First-principles data

Crystal  Case  Functional  Remark  Result
V_In near the In$_{0.5}$Ga$_{0.5}$As/InP(001) interface, with the In$_{0.5}$Ga$_{0.5}$As pseudomorphic  d = 6.7 Å from interface 1 into InP, NN: 4 P  TASK  one site in one model; a metastable level in HSE06; the defect moves or rebonds away from this site; not converged with the cell's size; the same calculation in HSE06 missed its lab check  energy of the 0/-1 transition level relative to the valence-band edge of In$_{0.5}$Ga$_{0.5}$As 0.76 eV
Cl-decorated dangling bond on an As atom bonded to two Ga and one In near the interface between Al$_{2}$O$_{3}$ and the In$_{0.5}$Ga$_{0.5}$As(110) substrate  d = 1.0 Å from interface 2 into In$_{0.5}$Ga$_{0.5}$As, lower In$_{0.5}$Ga$_{0.5}$As(110)/Al$_{2}$O$_{3}$ interface  r2SCAN  one site in one model; one charge is only metastable; a lower structure may be missing; the passivant also bonds to other atoms; the passivant doesn't stay bonded at the defect; the defect moves or rebonds away from this site; a nearby site is lower; a lower state of another sort isn't counted; the same calculation in HSE06 missed its lab check  energy of the 0/-1 transition level relative to the valence-band edge of In$_{0.5}$Ga$_{0.5}$As 0.72 eV; energy of the 0/-2 transition level relative to the valence-band edge of In$_{0.5}$Ga$_{0.5}$As 0.70 eV